Within ωB97X-D3(BJ), the product complex of the gas-phase silylation Ni(CH2CHCH2)Cp + SiH2Cl2 → Ni(SiHCl2)Cp + CH3CHCH2 (2S+1 = 1) is found to have an entropy at 298 K and 1 bar relative to the separated reactants of -171.3 J/(mol K), a C-Si distance (additional bond between the two reactants) of 2.87 Å, a C-Si Mayer bond order (additional bond between the two reactants) of 0.12 and a total Hirshfeld charge on the first reactant's atoms of 0.09 e. the post-reaction complex for the gas-phase silyl transfer CuCl + Si2Cl6 → Cu(SiCl3) + SiCl4 (2S+1 = 1) was studied in ωB97X-D3(BJ), where its entropy at 298 K and 1 bar relative to the separated reactants equals -133.0 J/(mol K), its Cu-Cl distance (additional bond between the two reactants) equals 2.31 Å, its Cu-Cl Mayer bond order (additional bond between the two reactants) equals 0.40 and its total Hirshfeld charge on the first reactant's atoms equals 0.17 e.